FrSnAs(10-10) surface (space group P63mc), 14.6 Å film by HISS+SOC (remark: doubtful: it includes the strain energy of another functional's geometry) → surface energy 0.43 J/m^2
Sc6Ru5Co(001) surface (space group Immm), 20.0 Å film by MACE-MPA-0 (machine-learned potential) → surface energy 1.83 J/m^2
Ag8P(110) surface (space group I4/mmm), 12.1 Å film by PET-OMat-S (machine-learned potential) → surface energy 0.88 J/m^2
Y4ScSe4(110) surface (space group I4/m), 6.2 Å film by vdW-DF-cx (remark: doubtful: it includes the strain energy of another functional's geometry) → surface energy 0.97 J/m^2